Simulation summary

Compound	Symmetry	Theory	Average volume per atom [Å³/atom]
Sc2GaN3	P-3m1	PET-OMat-S+D3(BJ) (machine-learned potential)	10.7